Task: estimate the PET-OMAD-S (machine-learned potential) result for Ga2Al2P3Sb in P3m1.
Answer: lowest zone-center optical phonon frequency (negative if imaginary) 42.85 cm⁻¹

Q: What does DFT-HSE06 give for MnAl in Pm-3m (-0.8% isotropic strain within the (110) plane) (remark: without LO-TO splitting)?
A: The highest optical phonon frequency at Γ is 294 cm⁻¹.

Task: estimate the DFT-PBEsol result for TiPtSi in F-43m (at a pressure of 6 GPa).
Answer: volume 16 Å3/atom

Task: estimate the r²SCAN-L result for FrPtClF5 in Cm.
Answer: density of states within about 0.4 eV of the Fermi energy 0.902 states/eV per atom